compound; space group; system; functional; remark; result
Al3Hf; I4/mmm; stoichiometric crystal, D022 structure; PBEsol + transition-state theory with r2SCAN vibrations; "the same calculation in r2SCAN missed its lab check on diffusion in compounds; a lower path may exist"; "local Arrhenius slope −kB ∂ln D/∂(1/T) at 300 °C for net-transport, non-tracer D of Hf along c 4.65 eV; log10 D_Hf (cm²/s) at 100 °C, ∥ c, net transport, not tracer -63.3; log10 D_Hf (cm²/s) at 300 °C, ∥ c, net transport, not tracer -41.4; log10 D_Hf (cm²/s) at 400 °C, ∥ c, net transport, not tracer -35.3"
cubic SrTiO3 (Pm-3m) with Cl on 1.23% of the O sites (6.2×10²⁰ cm⁻³); -; periodic array of neutral dopants, at the undoped r2SCAN lattice, no spin-orbit coupling; LAK on r2SCAN geometries; "not checked against measurements; forms that distort the whole host were lower"; "dopant-induced VB edge shift (host-core reference) -0.035 eV; unfolded spectral weight of the valence band maximum 97 %; Cl contribution to the valence band maximum 0.3 %; ΔE_CBM (doped minus undoped, host cores aligned) 0.029 eV; spectral weight retained by the conduction band edge 97 %; proportion of the CBM wavefunction residing on Cl 0.2 %"
interstitial Sn atom in a-SiO₂ with an OH:Si ratio of 1:6; -; midgap Fermi level; PBEsol on r2SCAN geometries; "not checked against measurements; the glass is a bond-switching model; no lower charge was tried"; ground-state charge state 0.00 e
interstitial H in loosely packed, low-density amorphous InGaZnO₄ (5.53 g/cm³); -; sample #7, 168 atoms; HSE06 (relaxed in HSE06) + transition-state theory with r2SCAN prefactors; "a learned potential made the glass; the activation energy is too high, to judge by measurements"; "log10 D (cm²/s) at 100 °C, q = +1 -16.3; log10 D (cm²/s) at 200 °C, q = +1 -13.0; log10 D (cm²/s) at 300 °C, q = +1 -10.9; log10 D (cm²/s) at 400 °C, q = +1 -9.5"